DFT results

crystal & case & functional & remark & result \\
\hline
reaction Ru(cymene)(chd)* → Ru(cyclo[C(C(CH3)2)CHCHC(CH3)CHCH])(chd)* + H* on Ru(0001) precovered with 7.5 O per nm² & 1.59 nm² cell, chd: 1,3-cyclohexadiene, cymene: p-cymene & rev-vdW-DF2 & this method missed its lab check on clean surfaces' barriers; any barrier to entering the layer is left out & apparent activation barrier, referenced to the gas-phase reactant -0.57 eV \\
reaction Mo((CH3)3CN)2(N(CH3)2)2* → Mo(CH3C(CH2)(CH3)N)((CH3)3CN)(N(CH3)2)2* + H* on Si-terminated tetragonal MoSi2(112) precovered with 1.8 (CH3)3CN per nm² & supercell area of 1.65 nm² & RPBE//rev-vdW-DF2 & the surface itself rearranges & apparent activation barrier, referenced to the gas-phase reactant 4.83 eV \\
CH3CH(CH3)OH* → CH3C(CH3)OH* + H* on Mo(110) precovered with 3.6 PF3/nm² & supercell area of 1.12 nm² & rev-vdW-DF2 & this method missed its lab check on clean surfaces' barriers; any barrier to entering the layer is left out & apparent activation barrier, referenced to the gas-phase reactant -0.41 eV \\
AlH3(N(CH3)3)* → AlH3* + N(CH3)3* on Ir(111) precovered with 6.8 Cl per nm² & supercell area of 1.03 nm² & optB88-vdW//rev-vdW-DF2 & the same calculation in rev-vdW-DF2 missed its lab check on clean surfaces' barriers; only an estimate, as no saddle converged & apparent activation barrier, referenced to the gas-phase reactant -2.70 eV \\
CH3OH* → CH2OH* + H* on Rh(211) precovered with 9.4 CO/nm² & supercell area of 1.07 nm² & optB88-vdW//rev-vdW-DF2 & the same calculation in rev-vdW-DF2 missed its lab check on clean surfaces' barriers; the barrier may be far too high, as the path may not begin at the reactant's lowest pose; any barrier to entering the layer is left out & apparent activation barrier, referenced to the gas-phase reactant 0.33 eV \\
dissociation of adsorbed Co(CH2CHCH2)(CO)3 into adsorbed Co(CH2CHCH2)(CO)2 and CO on the Co/Si-terminated CoSi(100) surface bearing 2.6 CH2CHCH2 per nm² & supercell area of 1.56 nm² & rev-vdW-DF2 & this method missed its lab check on clean surfaces' barriers; the barrier may be too high, as the path starts above the reactants' lowest state; any barrier to entering the layer is left out & apparent activation barrier, referenced to the gas-phase reactant -0.65 eV \\
the reaction MoBr4* → MoBr3* + Br* on Si-terminated Mo3Si(110) precovered with 7.4 Cl per nm² & 1.35 nm² cell & optB88-vdW//rev-vdW-DF2 & the same calculation in rev-vdW-DF2 missed its lab check on clean surfaces' barriers; the layer rearranges into a higher form than its reference, and a lower one may exist; any barrier to entering the layer is left out & apparent activation barrier, referenced to the gas-phase reactant -0.66 eV \\
reaction Co(tmeda)Cl2* → Co(CH3N(CH2)CH2CH2N(CH3)CH3)Cl2* + H* on Si-terminated CoSi2(111) precovered with 16.1 Si per nm² & 1.49 nm² cell, tmeda: tetramethylethylenediamine & rev-vdW-DF2 & this method missed its lab check on clean surfaces' barriers; only an estimate, as no saddle converged; a reactant or product has no intact minimum & apparent activation barrier, referenced to the gas-phase reactant 0.08 eV \\
reaction Ni(tmeda)Cl2* → Ni(CH3N(CH2)CH2CH2N(CH3)CH3)Cl2* + H* on Ni/Si-terminated NiSi(111) precovered with 7.8 Ni per nm² & 1.54 nm² cell, tmeda: tetramethylethylenediamine & RPBE//rev-vdW-DF2 & may be bound too weakly, as this method favours another spin & apparent activation barrier, referenced to the gas-phase reactant 0.29 eV \\
reaction AlH3(N(CH3)3)* → AlH3* + N(CH3)3* on Al/Sc-terminated Al3Sc(111) precovered with 6.9 Cl per nm² & supercell area of 1.16 nm² & RPBE//rev-vdW-DF2 & only an estimate, as no saddle converged & apparent activation barrier, referenced to the gas-phase reactant 0.41 eV; change in transition-state energy from the clean surface, with both energies relative to the gas 0.58 eV \\
splitting of Al(CH3)3* into Al(CH3)2* and CH3* on the aluminum-terminated (100) face of RuAl already carrying 13.0 adsorbed fluorine atoms per square nanometer & supercell area of 1.07 nm² & optB88-vdW//rev-vdW-DF2 & the same calculation in rev-vdW-DF2 missed its lab check on clean surfaces' barriers; the surface itself rearranges; the layer rearranges into a higher form than its reference, and a lower one may exist; any barrier to entering the layer is left out; an earlier saddle may be higher & apparent activation barrier, referenced to the gas-phase reactant -1.09 eV \\
SiHCl3* → SiCl3* + H* on Cl-precovered, Si-terminated tetragonal WSi2(112) (8.0 Cl/nm²) & supercell area of 1.24 nm² & optB88-vdW//rev-vdW-DF2 & the same calculation in rev-vdW-DF2 missed its lab check on clean surfaces' barriers; the surface itself rearranges; counts from the reactant's rearranged layer; the top may be too high, as its layer is in a higher form than the reactant's; may include a further rebuilding of the surface & apparent activation barrier, referenced to the gas-phase reactant 2.68 eV \\
the reaction Cu(hfac)(vtms)* → Cu(hfac)* + vtms* on Al-terminated θ-CuAl2(001) precovered with 13.7 H per nm² & 1.83 nm² cell, hfac: hexafluoroacetylacetonate, vtms: vinyltrimethylsilane, SiC5H12 & RPBE//rev-vdW-DF2 & the barrier may be far too high, as the path may not begin at the reactant's lowest pose; the saddle has no imaginary mode on a rigid slab; the surface itself rearranges; the layer rearranges into a higher form than its reference, and a lower one may exist; may include a further rebuilding of the surface; further bonds break past the saddle & apparent activation barrier, referenced to the gas-phase reactant 1.83 eV \\
reaction Al(CH3CH(CH2)CH3)2(Cp)* → Al(CH3CH(CH2)CH3)2* + (Cp)* on Al/Cu-terminated η2-CuAl(001) (axes b < c < a) & - & r2SCAN+rVV10//rev-vdW-DF2 & the same calculation in rev-vdW-DF2 missed its lab check & apparent activation barrier, referenced to the gas-phase reactant -1.51 eV \\